Calculations on the BiGaPd₂Ti₂(1 1 0) surface (I4̄2d) (4.3 Å thick) with r2SCAN (remark: doubtful: the gap is so narrow that the bands may be crossed or inverted) yield a calculated direct gap Eg,dir of 0.178 eV.
With r²SCAN+D3(BJ)-ATM, we obtain for the Na₂K₃I₅(0 1 0) surface (Immm) (10.3 Å thick) a calculated direct gap Eg,dir of 4.616 eV.